Within DFT-PBEsol, Al at the coincidence interface of Ru(0001) with Ti-terminated TiN(111) (one solute atom per 1.01 nm², matched at 16:13 surface cells, rotated by 13.9°, TiN strained by 0.3% and 0.3%) (remark: the same calculation in r2SCAN missed its lab check; an idealized interface, with no sites tried inside the TiN; the conductor would break within itself first) is found to have a Rice-Wang change in the work of separation per solute atom (negative if embrittling) (solute on the TiN fracture surface) of 0.89 eV.